Simulation summary

transition-state theory on HSE06-D3(BJ)//r²SCAN+rVV10 run on amorphous SiO2 surface with an OH density of 4.1 nm⁻², reaction O-H* + Ge2H6 → O-GeH2(GeH3)* + H2, 1.45 nm² slab cell, gas phase at 10 Pa (remark: not checked against measurements; one patch of a glass that a learned potential made; the slab has a lower form) finished: log10 k_des (k_des in s⁻¹) for the gaseous product at 250 °C = 12.5